Simulation summary

Task: estimate the r2SCAN result for C on Si's site with added F near the interface of nitrided SiO2 on the polar faces of 4H-SiC (interface 1, nitrided SiO$_2$ against the Si face ((0001)) of 4H-SiC, 3.2 Å into the 4H-SiC) (remark: one site in one model; the passivant doesn't stay bonded at the defect; the same calculation in HSE06 missed its lab check).
Answer: (+1/0) charge transition level above the VBM of 4H-SiC 0.49 eV